1. Ni2NCl (P-4m2, No. 115): DFT-PBEsol lowest ω_opt(Γ) (< 0 if imaginary) 146.2 cm-1
2. ZnMg2O3 (P-3m1, No. 164): DFT (LDA) lowest ω_opt(Γ) (< 0 if imaginary) 148.5 cm-1, ε_∞ (isotropic average) 3.623, zero-frequency electronic refractive index (directional average) 1.903, optical birefringence (extraordinary minus ordinary) -0.021